Calculated properties

F2 precursor or reactant on a fluorinated α-Al2O3(0001) surface with 15.3 bridging fluorine atoms per nm², molecularly adsorbed at 0.73 per nm² by r2SCAN+rVV10 => shortest nonbonded distance from adsorbate F to surface F 2.83 Å, largest change in F-F bond length on adsorption 0.000 Å